Calculated properties

ordered Sn0.5Si0.5O2 (space group No. 20) by MACE-MPA-0 (machine-learned potential) => Voigt–Reuss–Hill shear modulus 19.84 GPa, Young's modulus (Voigt–Reuss–Hill average) 44.29 GPa
Ge2HfO8Zr (space group No. 3) by SevenNet-0 (machine-learned potential) => Voigt–Reuss–Hill shear modulus 35.86 GPa, Young's modulus (Voigt–Reuss–Hill average) 100.4 GPa, highest zone-center phonon frequency of the computed cell 821.7 1/cm, polycrystalline Poisson's ratio ν (Hill average) 0.400, longitudinal sound velocity vl (polycrystalline) 6.011 km/s, transverse sound velocity vt of the polycrystalline aggregate 2.454 km/s
InN (space group No. 216) by GGA-PBEsol (remark: doubtful) => Voigt–Reuss–Hill shear modulus 49.24 GPa, Young's modulus (Voigt–Reuss–Hill average) 132.0 GPa, elastic constant C11 171.4 GPa, elastic constant C12 120.5 GPa, elastic constant C44 76.43 GPa, polycrystalline Poisson's ratio ν (Hill average) 0.340
3C-Ag by PET-OMAD-S (machine-learned potential) => Voigt–Reuss–Hill shear modulus 40.62 GPa, Young's modulus (Voigt–Reuss–Hill average) 108.8 GPa, elastic constant C11 148.2 GPa, elastic constant C12 94.59 GPa, elastic constant C44 53.70 GPa [lab value: shear modulus = 28 GPa (approximate), Young's modulus = 80 GPa (bulk), C11 = 120 GPa (fcc, single crystal, 298 K), C12 = 92 GPa (fcc), C44 = 46.1 GPa (single crystal)]
SnGe2N4 (space group Cc) by MACE-MPA-0 (machine-learned potential) => Voigt–Reuss–Hill shear modulus 65.64 GPa, Young's modulus (Voigt–Reuss–Hill average) 173.2 GPa, polycrystalline Poisson's ratio ν (Hill average) 0.320, empirically estimated Vickers hardness 9.912 GPa
S2Se2SiSn (space group No. 5) by PET-OMat-S (machine-learned potential) => Voigt–Reuss–Hill shear modulus 10.41 GPa, Young's modulus (Voigt–Reuss–Hill average) 26.38 GPa
YInSi2O7 (space group C2) by SevenNet-l3i5 (machine-learned potential) => Voigt–Reuss–Hill shear modulus 57.38 GPa, Young's modulus (Voigt–Reuss–Hill average) 151.2 GPa, highest zone-center phonon frequency of the computed cell 1045 1/cm, energy relative to the composition-weighted average of In2Si2O7 and Y2Si2O7 in their C2/m forms 6.314 meV/atom
As2BIn3Sb2 (space group No. 38) by PET-OMAD-S (machine-learned potential) => Voigt–Reuss–Hill shear modulus 22.05 GPa, Young's modulus (Voigt–Reuss–Hill average) 58.19 GPa, highest zone-center phonon frequency of the computed cell 468.2 1/cm, polycrystalline Poisson's ratio ν (Hill average) 0.319, empirically estimated Vickers hardness 3.330 GPa, longitudinal sound velocity vl (polycrystalline) 3.785 km/s